Calculated properties

Formula, System, Method, Valence angle ∠(N–H–Mg) [deg], d(H···N) to the closest acceptor that N–H points towards [Å], N···N distance to the nearest acceptor that the N–H bond points toward [Å], Donor–hydrogen–acceptor angle for N–H and the nearest acceptor it faces (N) [deg]
hexagonal boron nitride, "(Mg_B + Hᵢ) complex, at the measured lattice, charge 0, Cs symmetry, atom: the defect's H, with 1 N and 1 Mg as neighbours", r2SCAN meta-GGA, 80, 2.18, 2.76, 114